Formula & Case & Method & Remark & Cu 2p3/2 BE shift from the substrate signal [eV] & Initial-state component of the Cu 2p3/2 binding energy shift with respect to the substrate line [eV] & Final-state contribution to the Cu 2p3/2 core-level shift relative to the substrate peak [eV] \\
\hline
pristine Cu$_{2}$O(111) & surface Cu atom (bonded to O, and to O of the adsorbate; 0.6 Å below the adsorbate-free surface's top heavy atom) beside intact adsorbed MeOH, θ = 0.81 nm⁻² & r2SCAN ΔSCF on r2SCAN+rVV10 geometries & its lab check passed, but had no case like this; another termination may be more stable; the surface is metastable, as it has a lower form; includes a rearrangement of the slab; less sure for a transition metal in a compound & 0.30 & -0.19 & 0.49 \\